r2SCAN+rVV10 gives tetragonal V₂NiBeC₂ in P4̄m2 a formation enthalpy of -0.32 eV per atom.